DFT results

1. Ba3Pt2InO9 [P63/mmc]: r2SCAN spin contribution to the total magnetic moment with SOC 0.15 μB per formula unit
2. tetragonal Ba2Sr4As3O2 [I4/mmm]: r2SCAN+rVV10 interband ε2 at 0.5 eV 14, interband ε2 at 0.75 eV 4.0, interband ε2 at 1 eV 5.1, interband ε2 at 1.25 eV 3.4, interband ε2 at 1.5 eV 0.24, interband ε2 at 2 eV 1.1